Calculated properties

(100) PtTe surface [P42/m, tetragonal] by r2SCAN+rVV10 -> surface energy 1.1 J/m2
(11-1) AgGaTeSe surface [Cc, monoclinic] by r2SCAN+rVV10 -> surface energy 0.4 J/m2
(10-11) Ca4NiO6 surface [R-3c, rhombohedral], treated as non-magnetic by DFT (r2SCAN) -> surface energy 1.7 J/m2
Mo2Ga2C [P-3m1], (0001) surface by DFT (r2SCAN) -> surface energy 1.1 J/m2
(001) Li5TaO5 surface [C2/m, monoclinic] by DFT (r2SCAN) -> surface energy 0.8 J/m2
Sr2Ca4N3Cl3 [P-3m1], (10-14) surface by DFT (r2SCAN) -> surface energy 0.5 J/m2
(100) Li2SnTeO6 surface [Pnn2, orthorhombic] by DFT (r2SCAN) -> surface energy 1.1 J/m2
(010) TlBa16Cu31O32 surface [C2/m, monoclinic] by DFT (r2SCAN) -> surface energy 0.6 J/m2
CeMgGa3 [I-4m2], (112) surface by r2SCAN+rVV10 -> surface energy 1.0 J/m2
(111) TaGa surface [Cmcm, orthorhombic] by DFT (r2SCAN) -> surface energy 1.7 J/m2
Ca2Zn5Si [Amm2], (011) surface by DFT (r2SCAN) -> surface energy 0.9 J/m2
(201) Ag8Cd3Ge4TaTe12Se4 surface [Cm, monoclinic] by r2SCAN+rVV10 -> surface energy 0.4 J/m2
(11-1) β-Na2U2O7 surface by DFT (r2SCAN) (remark: perhaps lowered by a distortion) -> surface energy 0.7 J/m2
(010) BaNd2NiO5 surface [Immm, orthorhombic] by r2SCAN+U -> surface energy 0.9 J/m2
(110) Hf2Be2Tl surface [P4/mbm, tetragonal] by DFT (r2SCAN) -> surface energy 2.1 J/m2
Zr3Cd4 [I4/mmm], (001) surface by DFT (r2SCAN) -> surface energy 0.9 J/m2
(001) ZrFe3Si2 surface [C2/m, monoclinic] by DFT (r2SCAN) -> surface energy 2.4 J/m2
Mg3Ni3MnO8 [C2/m], (100) surface by r2SCAN+U -> surface energy 2.3 J/m2
(2-1-12) BaSiTeO6 surface [P312, trigonal] by DFT (r2SCAN) -> surface energy 0.8 J/m2
(130) orthorhombic Cr2B surface by DFT (r2SCAN) -> surface energy 3.2 J/m2
Ca3AlAs3 [Pnma], (100) surface by r2SCAN+rVV10 -> surface energy 0.7 J/m2
(131) Ga-I surface by DFT (r2SCAN) -> surface energy 0.8 J/m2; vs expt.: Ga (Cmce): mean surface energy 0.767 J/m² (283 to 293 K)
(0001) Zr5As2Te4 surface [R-3m, rhombohedral] by r2SCAN+D4 -> surface energy 0.1 J/m2
YSb15Br48 [Cm], (100) surface by r2SCAN+rVV10 -> surface energy 0.2 J/m2
(10-12) Nb2Fe3Al surface [P63/mmc, hexagonal] by DFT (r2SCAN) -> surface energy 2.7 J/m2
(111) TiPt12In3 surface [Im-3m, cubic] by DFT (r2SCAN) -> surface energy 1.6 J/m2
(113) Cs3SbI surface [C2/m, monoclinic] by r2SCAN+rVV10 -> surface energy 0.2 J/m2
(131) TaWB surface [Cmcm, orthorhombic] by DFT (r2SCAN) -> surface energy 3.2 J/m2
(001) Ca3SnSe4 surface [Pmmm, orthorhombic] by r2SCAN+rVV10 -> surface energy 0.6 J/m2
(10-2) Y4Ni3Zn surface [Pm, monoclinic], treated as non-magnetic by DFT (r2SCAN) -> surface energy 1.2 J/m2
(0001) HoMgCd surface [P-62m, hexagonal] by DFT (r2SCAN) -> surface energy 1.1 J/m2
(20-1) AgHgBr3 surface [P21/m, monoclinic] by r2SCAN+D4 (remark: perhaps lowered by a distortion) -> surface energy 0.2 J/m2